DFT results

1. CaTiB2O6 (R-3, No. 148): DFT-r2SCAN modulus of elasticity in shear 66 GPa, Young's modulus 169 GPa
2. ZrPbO4 (P21212, No. 18): DFT-r2SCAN formation enthalpy -2.3 eV per atom
3. IrLiF6(11-20) (R-3, No. 148): DFT-r2SCAN surface energy γ 0.2 J/m²
4. Ga4Th3 (Immm, No. 71): DFT-r2SCAN (remark: the magnetic order is undecided) magnetic moment 0.1 Bohr magnetons per atom
5. RhHfGe (P-62m, No. 189): the Boltzmann equation for a metal (on r2SCAN's electron-phonon coupling, with PBEsol's spin-orbit correction) electronic mean free path ℓ at T = 300 K from r²SCAN, with any spin–orbit coupling correction included 2.0 nm, ρph(300 K) from r2SCAN with any SOC correction 104.96 uOhm cm, r2SCAN resistivity of a square wire of width 8 nm at 300 K, including any spin-orbit correction 71.9 uOhm cm, Drude transport lifetime τtr at T = 300 K 5.8 fs, ρ_max/ρ_min over directions (r2SCAN, SOC-corrected where applicable) 2.35, electrical resistivity due to phonon scattering at 300 K in the direction of highest conductivity (r²SCAN plus any spin-orbit coupling correction) 64.82 uOhm cm
6. lanthanum diphosphide (Cc, No. 9): AMSET without the carriers' screening of phonons (r2SCAN's bands fitted to HSE06's, with spin-orbit coupling) AMSET electron drift mobility at T = 600 K 31 cm² V⁻¹ s⁻¹, maximum n-type power factor at 600 K (AMSET) 8.2 μW/(cm K²), S (AMSET, ne = 10¹⁹ cm⁻³, T = 600 K) -316 uV/K, maximum figure of merit zT under electron doping at 600 K using an assumed lattice thermal conductivity 0.37, AMSET electron mobility along the second-best axis at 600 K 35 cm² V⁻¹ s⁻¹, Fröhlich scattering rate for electrons in the pristine material at 600 K 89.4 per ps
7. Cu2ZnSiTeS3 (Cm): DFT-r2SCAN crystal density 4.65 g/cm³, decomposition energy ΔEd (compound minus competing phases) 50 meV atom⁻¹, cohesion energy 3.65 eV per atom
8. Pb3GeO5 (P21): r2SCAN+rVV10 magnetic moment 0.0 Bohr magnetons per atom